{"formula": "an O vacancy in amorphous In-Ga-Zn oxide (In:Ga:Zn = 3:1:2)", "case": "168-atom sample no. 4", "xc": "HSE06 + transition-state theory with r2SCAN prefactors", "remark": "a learned potential made the glass; not checked against measurements; corrected for the glass's own relaxation", "log10 of the defect's diffusivity in cm²/s (at 100 °C, Fermi level at the conduction band minimum, with trapping at charge 0)": -24.3, "log10 of the defect's diffusivity in cm²/s (at 200 °C, Fermi level at the conduction band minimum, with trapping at charge 0)": -19.3, "log10 of the defect's diffusivity in cm²/s (at 300 °C, Fermi level at the conduction band minimum, with trapping at charge 0)": -16.0, "log10 of the defect's diffusivity in cm²/s (at 400 °C, Fermi level at the conduction band minimum, with trapping at charge 0)": -13.7}